At the r²SCAN level, MnSiGe (Fmm2, no. 42) shows a net magnetic moment of 0.33 μB per atom.
According to EAM (force field), the (0001) surface of Ag6Al (R-3) (11.6 Å film) has a surface energy of 0.93 J/m².
According to PET-OMat-S (machine-learned potential), CoNi₅ (P6̄m2, no. 187) has a volume of 10.8 Å³ per atom.
At the DFT-LDA level, Ca₂SnTe₃(100) surface (Immm, no. 71) (8.9 Å film) (remark: doubtful: it includes the strain energy of another functional's geometry) shows a surface energy of 0.55 J/m².
At the r²SCAN level, palladium at the aluminum position (PdAl) (next to 6 Al and 6 Co) in Co₂Al₅ (P6₃/mmc, no. 194) (1 in 20) shows a density of states within about 0.4 eV of the Fermi level of 0.360 states/eV per atom.
At the r²SCAN level, Pd substituting for Cu (next to 4 Ag and 8 Cu) in AgCu3 (C2/m) (3.7% Pd) shows a lattice constant a of 8.688 Å, a lattice constant b of 2.671 Å, a lattice constant c of 4.607 Å, a mean distance from the doped site to its 12 nearest neighbours of 2.664 Å and a change in volume per atom of 0.839 %.
According to r²SCAN, the (001) surface of Hf2Sn (I4/mmm) (4.8 Å film) has a surface energy of 2.56 J/m².
According to HSE, Sc₆Ga₂N(111) surface (Fm3̄m, no. 225) (20.1 Å film) has a calculated band gap of 0.00 eV.